Compound & Case & Theory & Remark & Result \\
\hline
Pt in place of one Si atom in the top plane of the Si/Ti-terminated TiSi(210) surface & axes b < c < a & BEEF-vdW on rescaled rev-vdW-DF2 geometries & the same calculation in rev-vdW-DF2 missed its lab check on pure metals & Pt-for-Si substitution energy vs. solid platinum and silicon 0.51 eV; ΔE$_{seg}$ (this site minus the equivalent site at 5.0 Å depth) -0.15 eV \\
ferromagnetic Ni(111) surface with one top-plane Ni atom replaced by Ta & - & rev-vdW-DF2 & this method missed its lab check on pure metals & E$_{sub}$ (Ta from Ta(s), Ni to FM Ni(s)) -0.75 eV; ΔE$_{seg}$ (this site minus the equivalent site at 4.0 Å depth) 0.22 eV \\